The (001) face of Hf3CoGe2 in Pnma (t_film = 15.4 Å) was studied in hybrid DFT (HSE06), where its work function equals 4.26 eV. Within HISS, the (110) face of Sc2IrCo in Fm-3m (t_film = 11.1 Å) (remark: doubtful) is found to have a work function of 3.86 eV. Within DFT-PBEsol, the (110) face of MgNb2Ir3 in P4/mmm (t_film = 8.2 Å) is found to have a work function of 4.54 eV. Within HISS, the (110) face of CrTaC2 in P4/mmm (t_film = 10.8 Å) (remark: doubtful) is found to have a work function of 4.47 eV. Within r2SCAN+rVV10, the (010) face of CuZn3Ga in Cmcm (t_film = 11.5 Å) is found to have a work function of 4.25 eV. The (100) surface of Au7CuAl2 in I4/mmm (8.3 Å film) was studied in WC, where its work function equals 4.69 eV. The (0001) face of V4Mo in R-3m (t_film = 13.0 Å) was studied in DFT-PBEsol, where its work function equals 3.84 eV. The (10-10) face of YAuSi in P-62m (t_film = 6.0 Å) was studied in DFT (LDA), where its work function equals 2.99 eV. The (11-20) surface of La2PdCuGe2 in P-6m2 (6.4 Å film) was studied in hybrid DFT (HSE06), where its work function equals 3.62 eV. The (010) face of VPd5 in Cmmm (t_film = 11.4 Å) was studied in DFT (r2SCAN), where its work function equals 4.75 eV. The (0001) face of La2Pd6P in R-3m (t_film = 11.3 Å) was studied in DFT (r2SCAN), where its work function equals 4.13 eV. Within DFT (LDA), the (10-11) face of PtAg2 in P-3m1 (t_film = 11.4 Å) is found to have a work function of 4.89 eV. Within DFT-PBEsol, the (001) face of Au3Cu2 in Immm (t_film = 15.0 Å) is found to have a work function of 5.11 eV. Within DFT-PBEsol, the (010) face of V2IrTe6 in C2/m (t_film = 7.9 Å) is found to have a work function of 4.65 eV. Within DFT (r2SCAN), the (101) face of Ta4FeZn in P4/mcc (t_film = 5.8 Å) is found to have a work function of 4.39 eV. A two-dimensional structure of TaPtSe5 in Cmcm (layer number N = 1) was studied in rev-vdW-DF2, where its work function equals 5.55 eV. The (010) surface of HfNb2P in Cmcm (4.9 Å film) was studied in r2SCAN+SOC, where its work function equals 3.75 eV. Within DFT (LDA), the (110) face of MoAl in Fd-3m (t_film = 8.7 Å) is found to have a work function of 4.97 eV. Within DFT (r2SCAN), the (10-11) surface of PdAu2Zn2 in R-3m (10.8 Å film) is found to have a work function of 4.22 eV. The (10-10) face of Ca4RhAg3 in R-3m (t_film = 5.8 Å) was studied in HSEsol, where its work function equals 2.98 eV. Fe_{Mn} in a sheet of MnS2 (manganese disulphide) (25% Fe doping) was studied in PBEsol+SOC, where its work function equals 5.81 eV. The (100) face of CoGaGe in P4/nmm (t_film = 3.9 Å) was studied in DFT (LDA), where its work function equals 4.73 eV. Within DFT (LDA), a (10-10) slab of WRu5 (~8 Å thick ({11-20} of the parent hexagonal lattice), outermost Ru replaced by Cu) is found to have a work function of 5.16 eV. The (110) face of ScPt5Zn4 in P4/mmm (t_film = 8.2 Å) was studied in r2SCAN+SOC, where its work function equals 4.47 eV. Within DFT (r2SCAN), the (010) face of CoRhAs2 in P21/m (t_film = 3.5 Å) is found to have a work function of 5.07 eV. Bi substituting for Se (next to 1 Sn and 2 Ta) in a sheet of TaSnSSe3 (8.33% Bi) was studied in DFT-PBEsol (remark: doubtful), where its work function equals 5.22 eV. The (101) face of Rh5AgIn4 in P4/mmm (t_film = 9.4 Å) was studied in DFT (r2SCAN), where its work function equals 3.94 eV. The (100) face of La3Cu in Pnma (t_film = 10.5 Å) was studied in WC, where its work function equals 2.19 eV. Within DFT (r2SCAN), the (010) face of TiRu6Si5 in Cmmm (t_film = 18.7 Å) is found to have a work function of 4.93 eV. Within DFT (r2SCAN), the (100) face of SrPtCuAs2 in P4/nmm (t_film = 8.7 Å) is found to have a work function of 3.93 eV. The (11-20) surface of Nb3WCN3 in P3m1 (7.3 Å film) was studied in BEEF-vdW, where its work function equals 4.42 eV. A (100) film of Ca2AlF8 (about 13 Å thick (on the ordered crystal's own axes)) was studied in hybrid DFT (HSE06), where its work function equals 8.67 eV.